| Formula | Symmetry | Case | Theory | Remark | Result |
|---|---|---|---|---|---|
| theta-Al2Cu | I4/mcm | Mg substituting for Cu, 12.5% Mg | v2-sregTM | doubtful: the k-mesh, or the interpolation on it, may be too coarse | density of electronic states g(E) within roughly 0.4 eV on either side of the Fermi level 0.332 states/eV per atom |
| In6Al2P7Sb | R3m, No. 160 | Ru_In (site 2 of 6), 1/18 substitution | HSE06 | - | calculated occupied-unoccupied gap 0.000 eV; total magnetic moment per cell 1 Bohr magnetons; highest spin magnetic moment among all atomic sites 0.794 Bohr magnetons |
| Al3AsP2 | Cc | - | GW (G₀W₀@PBE) | - | calculated E_g 2.2 eV |
| SnGe3Si6 | I-4m2, No. 119 | - | HSE06 | - | calculated max. energy gap near E_F 0.819 eV; calculated occupied-unoccupied gap 0.819 eV |
| HfRhNi4 | F-43m | Au substituting for Rh, 1 in 4 | HSE06 | - | density of electronic states g(E) within roughly 0.4 eV on either side of the Fermi level 0.583 states/eV per atom |
| MoN (molybdenum mononitride) | P3m1, No. 156 | As_N, 1/18 substitution | PBEsol | - | density of electronic states g(E) within roughly 0.4 eV on either side of the Fermi level 0.522 states/eV per atom |
| Rh2Ag2Cu10TaAl | Fmm2 | - | r²SCAN-L | doubtful: it includes the strain energy of another functional's geometry | E_form 0.1 eV per atom |
| RhAsS | P213 | - | revTPSS | - | median photon energy of the optical transitions 3.241 eV |
| ThCr2Si2-type SrCo2Si2 | I4/mmm, No. 139 | (100) slab, 7.8-Å-thick slab | PBEsol | - | surface energy σ 1.6 J/m2 |
| La2PbTiO6 | R3, No. 146 | Bi_Pb, 1/4 substitution | PBEsol+U | - | calculated max. energy gap near E_F 1.317 eV; calculated occupied-unoccupied gap 0.607 eV |
| LaY4Se5 | R-3m, No. 166 | Se_i (q = 0), vs. pure elements, 30 atoms/cell | r²SCAN | - | formation energy 1.0 eV |
| AlB2 | P6/mmm | Ag substituting for Al, 1 in 24 | WC | doubtful: it includes the strain energy of another functional's geometry | ΔE_sub 2.0 eV |
| Ca4AuGa3 | Pmm2 | Pt substituting for Au, 1 in 4 | HSE06 | - | ΔE_sub -0.7 eV |
| Si5C | Cmc21 | - | r²SCAN | - | length of lattice vector a 3.563 Å; cell parameter along the b axis 9.810 Å; lattice parameter c 12.23 Å |
| La3PAs2 | Immm, No. 71 | - | r²SCAN | doubtful: the gap is so narrow that the bands may be crossed or inverted | calculated E_g 0.1 eV |
| LaY2In3 | P4/mmm, No. 123 | Hg_In (14-fold site), 1/12 substitution | BEEF-vdW | - | density of electronic states g(E) within roughly 0.4 eV on either side of the Fermi level 0.707 states/eV per atom |